Calculated properties

Q: What does GGA-PBEsol give for Laves phase RbBi2 (remark: doubtful)?
A: The density of states within about 0.2 eV of the Fermi level is 0.678 states/eV per atom.

Task: estimate the PET-OMAD-S (machine-learned potential) result for V6WMo (P4/mmm).
Answer: elastic constant C44 15.98 GPa, Poisson's ratio (Hill average) 0.431, longitudinal speed of sound in a polycrystal 5.038 km/s, transverse speed of sound in a polycrystal 1.751 km/s and elastic Debye temperature 248.6 K

Q: What does HSE06 give for CdZn4Se5 (R3m)?
A: The energy of formation is -0.8 eV per atom.

Q: What does HSE06 give for SrMgAu2Si2 (P-3m1, trigonal)?
A: The bulk modulus is 78 GPa.